1. h-BN (P63/mmc), C on N's site next to interstitial H, at the measured lattice, charge -1, spin 1/2, about C3v symmetry, nucleus: N with 3 B at 1.43 to 1.48 Å, 2.3 Å from the atom with the most spin, mean of 3 alike: hybrid DFT (HSE06) (remark: this charge is never the stable one) principal ¹⁴N hyperfine value (smallest in size) 2.70 MHz, principal ¹⁴N hyperfine value (middle in size) 2.78 MHz, principal ¹⁴N hyperfine value (largest in size) 5.44 MHz, core-polarization part of the isotropic ¹⁴N hyperfine coupling -0.23 MHz
2. wurtzite AlN (No. 186), point defect Cr_Al, charge -2, spin 5/2, about C3v symmetry, nucleus: N with 4 Al at 1.88 to 1.90 Å, 3.22 Å from the atom with the most spin: hybrid DFT (HSE06) principal ¹⁴N hyperfine value (smallest in size) 1.58 MHz, principal ¹⁴N hyperfine value (middle in size) 1.58 MHz, principal ¹⁴N hyperfine value (largest in size) 2.37 MHz, core-polarization part of the isotropic ¹⁴N hyperfine coupling -0.09 MHz
3. wurtzite GaN (No. 186), nearest-neighbor Mg_Ga–F_i pair, charge -1, spin 1/2, about Cs symmetry, nucleus: N with 4 Ga at 1.94 to 1.96 Å, 2.77 Å from the atom with the most spin: hybrid DFT (HSE06) principal ¹⁴N hyperfine value (smallest in size) 9.35 MHz, principal ¹⁴N hyperfine value (middle in size) 9.47 MHz, principal ¹⁴N hyperfine value (largest in size) 21.4 MHz, core-polarization part of the isotropic ¹⁴N hyperfine coupling -3.83 MHz
4. Si2N2O (Cmc21), Cr on Si's site, charge -2, spin 2, about C1 symmetry, nucleus: N with 2 Si at 1.65 Å and 1 Cr at 2.02 Å, 2.02 Å from the atom with the most spin: hybrid DFT (HSE06) principal ¹⁴N hyperfine value (smallest in size) -2.54 MHz, principal ¹⁴N hyperfine value (middle in size) -3.18 MHz, principal ¹⁴N hyperfine value (largest in size) -3.32 MHz, core-polarization part of the isotropic ¹⁴N hyperfine coupling 0.03 MHz
5. β-N4Si3, nearest-neighbor Al_Si–Al_Si pair, charge -1, spin 1/2, about Cs symmetry, nucleus: N with 1 Si at 1.73 Å and 2 Al at 1.87 Å, with the most spin: hybrid DFT (HSE06) principal ¹⁴N hyperfine value (smallest in size) -13.4 MHz, principal ¹⁴N hyperfine value (middle in size) -13.6 MHz, principal ¹⁴N hyperfine value (largest in size) 96.1 MHz, core-polarization part of the isotropic ¹⁴N hyperfine coupling -36.1 MHz
6. monoclinic HfO2, nearest-neighbor Ta_Hf–N_i pair, charge -3, spin 1/2, about C1 symmetry, nucleus: N with 1 Ta at 2.10 Å, 3 Hf at 2.12 to 2.23 Å and 1 O at 2.38 Å, part of the defect, 2.1 Å from the atom with the most spin: hybrid DFT (HSE06) principal ¹⁴N hyperfine value (smallest in size) 0.23 MHz, principal ¹⁴N hyperfine value (middle in size) -4.18 MHz, principal ¹⁴N hyperfine value (largest in size) -4.62 MHz, core-polarization part of the isotropic ¹⁴N hyperfine coupling 0.03 MHz
7. wurtzite OZn, nearest-neighbor In_Zn–N_O pair, charge +1, spin 1/2, about C1 symmetry, nucleus: N with 3 Zn at 1.98 to 2.12 Å and 1 In at 2.07 Å, part of the defect and with the most spin: hybrid DFT (HSE06) principal ¹⁴N hyperfine value (smallest in size) -13.1 MHz, principal ¹⁴N hyperfine value (middle in size) -13.8 MHz, principal ¹⁴N hyperfine value (largest in size) 83.0 MHz, core-polarization part of the isotropic ¹⁴N hyperfine coupling -33.2 MHz